Nb3W3C4 (space group P4mm), at 2.5 GPa by SCAN -> density of states within about 0.2 eV of the Fermi energy 0.367 states/eV per atom